Simulation summary

With Stillinger-Weber (force field), we obtain for monoclinic HgZnSe2 [Cm] a transverse acoustic velocity v_T in polycrystalline form of 1.796 km s⁻¹ and a Debye characteristic temperature from elastic data of 204.3 K.
Calculations on cubic UHf3N4 [Pm-3m] with MACE-MPA-0 (machine-learned potential) yield a transverse acoustic velocity v_T in polycrystalline form of 2.692 km s⁻¹ and a Debye characteristic temperature from elastic data of 387.8 K.
Calculations on La8Bi2As3PTe2 [C2/m] with PET-OMAD-S (machine-learned potential) yield a transverse acoustic velocity v_T in polycrystalline form of 1.746 km s⁻¹ and a Debye characteristic temperature from elastic data of 185.5 K.
With DFT-r2SCAN, we obtain for monoclinic La8Sb4AsS3 [C2/m] a transverse acoustic velocity v_T in polycrystalline form of 2.506 km s⁻¹ and a Debye characteristic temperature from elastic data of 263.8 K.